Simulation summary

Compound, Case, Method, Remark, Mean initial-state O 1s binding-energy shift (relative to the same atoms without the defect) [eV]
non-crystalline InGaZnO4, "11 O atoms (those within 4 Å of the defect) at an O vacancy (charge +2; the missing O was bonded to 2 In and 1 Ga; nearest metals Ga at 2.1 Å, In at 2.5 Å, In at 2.5 Å, Ga at 2.6 Å and Ga at 3.3 Å)", DFT (r2SCAN), "not checked against measurements; a learned potential made the glass; without the cell's charged background, about 0.2 eV higher per unit of positive charge", 0.24